At the DFT (PBEsol) level, the band of the Si-O stretch of OH bonded to Hf and Si (one mode per cell) at the reacting site after the step O-HfCl3* + H2S → O-HfCl2(SH)* + HCl (earlier: HfCl4 binds at O-H and loses Cl as HCl) on (101)-oriented alpha-cristobalite SiO$_{2}$ with 4.9 Q3 Si-OH surface sites per nm² (cell area 1.6 nm²) (remark: not checked against measurements; the product may have lower forms; rough, from few k-points) shows an infrared band strength per cell, summed over the two in-plane axes of 240 km/mol.